Simulation summary

Σ9 (111)/(-1-15)[1-10] asymmetric tilt grain boundary in bcc Ta by r²SCAN (remark: may depend on the cell's size) → minimum Ta-Ta distance 2.54 Å